First-principles data

## reduced-density amorphous InGaZnO4 (ρ = 5.53 g cm⁻³), nearest metal to an H on metal at an O vacancy holding one H (charge +1)
LAK ΔSCF on r²SCAN geometries results
remark: not checked against measurements; a learned potential made the glass; some sites aren't minima in HSE06; some sites include a lasting rearrangement of the glass
scatter (1σ) of the core-level In 3d binding-energy shift (over 6 sites where that is In): 0.24 eV